First-principles data

## Ca2SiSe4 in Ama2
r²SCAN results
calculated band gap: 2.77 eV

## Zn2Mg2Sr2Si3Ge in C2
rev-vdW-DF2 results
calculated band gap: 0.00 eV